Computed values

Q: What does LDA give for MoAg intermetallic (Cmmm, no. 65) ((001)-plane biaxial strain: -1.6%)?
A: The density of states within about 0.2 eV of the Fermi energy is 0.611 states/eV per atom, the average Fermi velocity is 5.933 10⁵ m/s, the elastic strain energy is 10.65 meV atom⁻¹ and the ⟨σ_∥⟩ (tension positive) is -7.143 GPa.

Task: estimate the SevenNet-l3i5 (machine-learned potential) result for ordered Sn0.5Ge0.5O2 (Cmmm, no. 65) ((001)-plane biaxial strain: +2%).
Answer: elastic strain energy 7.518 meV atom⁻¹ and ⟨σ_∥⟩ (tension positive) 5.186 GPa

Task: estimate the PW91+U result for HgMnSeTe (P3m1).
Answer: calculated band gap E_g 0.00 eV

Q: What does LDA give for GeSiO4 (I41md)?
A: The volume is 8.4 Å³ per atom.

Task: estimate the PBEsol result for the aluminum hafnium vanadium oxide AlHf2VO8 (I-4, no. 82) ((001)-plane biaxial strain: +2.4%).
Answer: calculated band gap E_g 1.63 eV

Task: estimate the PET-OMat-S (machine-learned potential) result for TiNbMo2 intermetallic (Imm2, no. 44) ((001)-plane biaxial strain: +0.8%).
Answer: volume 16.6 Å³ per atom

Task: estimate the LDA result for H2CdO2 (P-3m1, no. 164) ((0001)-plane biaxial strain: -2.4%).
Answer: lowest q = 0 optical phonon frequency ν_opt (minus sign if imaginary) 236.5 cm^-1

Task: estimate the BLYP result for ordered Sc0.8Al0.2N (R-3m, no. 166).
Answer: calculated band gap E_g 0.33 eV

Q: What does PBEsol give for a sheet of InTe?
A: The conduction band minimum below the vacuum level is 3.81 eV.

Task: estimate the SCAN result for La2ScTi (Pmm2) (remark: doubtful: it includes the strain energy of another functional's geometry).
Answer: ΔE_f 0.33 eV atom⁻¹

Q: What does PET-OMAD-S+D3(BJ) (machine-learned potential) give for ordered In0.75Ga0.25Te0.5Se0.5 (P3m1, no. 156)?
A: The lowest q = 0 optical phonon frequency ν_opt (minus sign if imaginary) is 20.16 cm^-1.

Q: What does PBEsol give for zinc-blende tantalum nitride (remark: without LO-TO splitting)?
A: The highest-frequency Γ mode without LO–TO splitting is 429 cm^-1.

Q: What does PBE0@PBE give for the cadmium lead oxide CdPbO2 (P4mm, no. 99) (at 1 GPa)?
A: The calculated band gap E_g is 3.00 eV.

Q: What does SevenNet-0 (machine-learned potential) give for α-GaPO4 (P3121) (+2.4% biaxial strain in the (0001) plane, other dimensions held)?
A: The elastic strain energy is 3.558 meV atom⁻¹ and the ⟨σ_∥⟩ (tension positive) is 1.668 GPa.

Q: What does SevenNet-l3i5 (machine-learned potential) give for the gallium aluminum nitride Ga6AlN7 (C2/m, no. 12)?
A: The Hill shear modulus is 97.87 GPa, the VRH Young's modulus is 255.2 GPa, the Voigt-Reuss-Hill Poisson ratio ν_VRH is 0.304, the speed of sound (longitudinal, polycrystalline) is 7.179 km s⁻¹, the transverse acoustic velocity v_T in polycrystalline form is 3.813 km s⁻¹ and the θ_D from the mean sound velocity is 597.4 K.

Q: What does PBE give for ordered In0.75Ga0.25N (P2/m, no. 10)?
A: The density of states within about 0.4 eV of the Fermi energy is 0.044 states/eV per atom.

Q: What does rev-vdW-DF2 give for PtSeTe (P3m1, no. 156)?
A: The volume is 23.4 Å³ per atom.

Task: estimate the PBE+D3(BJ) result for WMo3S8 (Pmm2) (-2% biaxial strain in the (010) plane).
Answer: volume 16.7 Å³ per atom

Task: estimate the PBEsol result for the yttrium thallium phosphide Y2TlP3 (P-6m2, no. 187).
Answer: a 3.939 Å, c-axis length 10.07 Å, mass density 5.828 g/cm³ and average nearest-neighbor distance 2.801 Å

Task: estimate the PBEsol result for GaYPSb (Pmm2, no. 25).
Answer: volume 28.8 Å³ per atom

Task: estimate the r2SCAN result for Si7Ge (P-43m).
Answer: mass density 2.739 g/cm³, average nearest-neighbor distance 2.362 Å, a 5.465 Å and average distance from the Ge site to its 4 nearest neighbors 2.390 Å

Task: estimate the PBEsol result for cubic tungsten trioxide (uniaxial strain ε = +0.8% along [001]) (remark: without LO-TO splitting).
Answer: highest-frequency Γ mode without LO–TO splitting 578 cm^-1

Task: estimate the PBEsol result for famatinite (Cu3SbS4) ((001)-plane biaxial strain: +0.75%) (remark: doubtful).
Answer: density of states within about 0.2 eV of the Fermi energy 0.251 states/eV per atom

Q: What does AM05 give for ruthenium diarsenide (RuAs2) (Pnnm, no. 58) (using the RuP2 cell parameters) (remark: doubtful: the gap is so narrow that the bands may be inverted)?
A: The effective mass of electrons is 0.63 m0.

Q: What does LDA give for PdNi5Al6 intermetallic (C2/m, no. 12)?
A: The calculated band gap E_g is 0.00 eV.

Task: estimate the MACE-MPA-0 (machine-learned potential) result for CeLaZn4 (Imm2) (-0.75% biaxial strain in the (001) plane).
Answer: volume 21.8 Å³ per atom

Q: What does WC give for Ti5C2N3 (R-3m)?
A: The density of states within about 0.2 eV of the Fermi energy is 0.316 states/eV per atom.

Q: What does PBEsol give for ordered PbSe0.5Te0.5 (P4/mmm, no. 123)?
A: The ΔE_f is -0.42 eV atom⁻¹.

Q: What does LDA give for tungsten ditelluride (WTe2) (R3m, no. 160)?
A: The volume is 24.5 Å³ per atom.

Task: estimate the PBEsol result for W2MoC3 (P-6m2) (+2% uniaxial strain along [11-20], other dimensions held).
Answer: density of states within about 0.2 eV of the Fermi energy 0.179 states/eV per atom

Q: What does PBEsol give for PbSi5C6 (P31m, no. 157) (remark: without LO-TO splitting)?
A: The highest-frequency Γ mode without LO–TO splitting is 877 cm^-1.

Task: estimate the PET-OMat-S (machine-learned potential) result for barium iron tantalate (Ba2FeTaO6) (P4/mmm, no. 123) ((001)-plane biaxial strain: -2%) (remark: not the ground state).
Answer: volume 13.6 Å³ per atom